Simulation summary

[Ru(H2PO4)(H2O)5]⁺ in aqueous solution, octahedral, singlet, ligand bound by 1 phosphoryl O, protonated at phosphoryl O ×2; ligand, in any protonation state: phosphate / B3LYP-D4/C-PCM with 12 explicit outer waters / mean bond length from Ru to the ligand's phosphoryl O 2.139 Å / mean bond length from Ru to water 2.154 Å / number of hydrogen bonds donated to the outer waters 9 / number of hydrogen bonds accepted from the outer waters 8